Computed values

| Crystal | Symmetry | System | Theory | Density of states within about 0.4 eV of the Fermi level [states/eV per atom] |
|---|---|---|---|---|
| BaCuZnAl | R3m | Cd substituting for Al, 1 in 8 | r2SCAN+SOC | 0.518 |
| Ta3W4N7 | P-6m2, hexagonal | - | v2-sregTM | 0.419 |
| alpha-Ti3C2Si | - | hafnium dopant on a titanium site (Hf_Ti) (3-fold site), substitution level 1/24 | r2SCAN | 0.299 |
| La2BiO2 | I4/mmm | - | PBEsol | 0.170 |